- orthorhombic AlB2N3 (space group Imm2), +2% biaxial strain in the (010) plane: r2SCAN mean atomic volume 8 Å³/atom
- monoclinic Cu2CdGeSTe3 (space group Cm): HSE06 enthalpy of formation -0.3 eV atom⁻¹
- rhombohedral WSTe (space group R3m), at 0.5 GPa: rev-vdW-DF2 relative volume variation -1.113 %
- orthorhombic CuPtAl2 (space group Cmmm): r2SCAN enthalpy of formation -0.6 eV atom⁻¹
- InAlGa2PSb3 (space group Cm): PBEsol Hill-averaged shear modulus G_H 29.60 GPa, Young's modulus E in the Hill approximation 75.28 GPa, highest phonon frequency at q = 0 for the cell used in the calculation 360.8 cm^-1, excess enthalpy over a mechanical mixture of R3m InGa3PSb3 and R3m InAl3PSb3 2.024 meV per atom, Poisson's ratio (Voigt–Reuss–Hill average) 0.272, hardness (Vickers, empirical estimate) 4.470 GPa
- Sr4ZrPb3O12 (space group P-1), +0.8% biaxial strain in the (010) plane: HISS calculated lowest direct bandgap 2.682 eV
- tetragonal Ru3RhSn8 (space group P422), +2% biaxial strain in the (100) plane: HSE06 (remark: without LO-TO splitting) highest Γ-point phonon frequency 229 cm^-1
- trigonal Li2HfBr6 (space group P-31m): rVV10 (remark: without LO-TO splitting) highest Γ-point phonon frequency 262 cm^-1